According to r²SCAN, Pb2SnCdTe4 (lead tin cadmium telluride) in C2/m (remark: doubtful: it includes the strain energy of another functional's geometry) has an enthalpy of formation of -0.41 eV atom⁻¹. According to GGA-PBEsol, Ga2Li2S3Te in C2 has a cell parameter a of 11.84 Å, a b of 5.648 Å, a c lattice constant of 5.862 Å, a ρ_calc of 3.597 g/cm3, a mean nearest-neighbour distance of 2.357 Å and a conventional-cell β of 117.3 °.